Calculated properties

TiNbRu<sub>4</sub>Ga<sub>2</sub>(112) surface [P4/mmm, #123]; DFT-PBEsol; γ<sub>surf</sub> 2.50 J/m2
Na<sub>2</sub>Sn<sub>2</sub>S<sub>3</sub>(321) surface [I2<sub>1</sub>3, #199]; DFT (r2SCAN); γ<sub>surf</sub> 0.31 J/m2
AgCuGa<sub>2</sub>O<sub>4</sub>(11-20) surface [P-6m2, #187]; DFT (r2SCAN); γ<sub>surf</sub> 1.14 J/m2
AgCuGa<sub>2</sub>Te<sub>2</sub>Se<sub>2</sub>(120) surface [C2, #5]; r2SCAN+rVV10; γ<sub>surf</sub> 0.49 J/m2